DFT results

We ran HSE06 hybrid DFT on a Si dangling bond (backed by three O) near the interface of SiO2 on Si(001) (3.1 Å into the amorphous SiO2 from interface 1, total charge 0, reaction: Si• + HCl → Si-Cl + H) (remark: one path at one site in one model; not checked against measurements) and found that its E$_{TS}$ − E$_{IS}$ is 0.48 eV, its activation energy of the reverse reaction is 0.81 eV and its reaction energy ΔE$_{r}$ (E$_{FS}$ − E$_{IS}$) is -0.33 eV.
When an O vacancy near the interface of SiO2 on the polar faces of 4H-SiC (2.6 Å into the amorphous SiO2 from interface 2, the C face, (000-1), of 4H-SiC against SiO2, total charge 0, reaction: Si-Si + H2O → Si-OH + H-Si) is calculated with HISS (remark: one path at one site in one model; an end point may not be fully relaxed; the top is that of the reactants' approach, before the bond breaks; the reactants have a lower arrangement; the bond breaks after this top; not checked against measurements), the E$_{TS}$ − E$_{IS}$ is 0.69 eV.